When tetragonal CuTm2O4 [I4/mmm] is calculated with r2SCAN+U, the average volume per atom is 11.7 Å³ per atom. When monoclinic Ga5C4 [C2] is calculated with r²SCAN, the average volume per atom is 15.0 Å³ per atom. When orthorhombic Ta4Si [Cmcm] is calculated with r²SCAN, the average volume per atom is 17.3 Å³ per atom. When triclinic WHf2O7 [P1] is calculated with r2SCAN+rVV10, the average volume per atom is 12.0 Å³ per atom. We ran r²SCAN on cubic NiTl2F6 [F-43m] and found that its average volume per atom is 16.1 Å³ per atom. When YMg3AsP2 [Pnma] is calculated with r2SCAN+rVV10, the average volume per atom is 22.7 Å³ per atom. When trigonal NbCo2Te6 [P-3m1] is calculated with r2SCAN+rVV10, the average volume per atom is 24.1 Å³ per atom. We ran r²SCAN on monoclinic PdB [P2/m] and found that its average volume per atom is 11.3 Å³ per atom.